Calculated properties

Calculations on W4S5Te3 (space group Pm) with PBE+D3(BJ) (remark: doubtful: the gap is so narrow that the bands may be inverted) yield a hole effective mass (harmonic mean over directions) of 1.298 m₀.